ZnSb2Se [R3m] was studied in HSE06+D3(BJ), where its theoretical band gap equals 0.4 eV.
Within LC-ωPBE, Lu4S4TeSe [C2/m] is found to have a theoretical band gap of 7.2 eV.
Within SOGGA, Mg2Pb2S3Se [R3m] is found to have a theoretical band gap of 1.1 eV.
LaYAl2 [Amm2] (on the lattice of LaYGa2) was studied in r²SCAN, where its theoretical band gap equals 0.0 eV.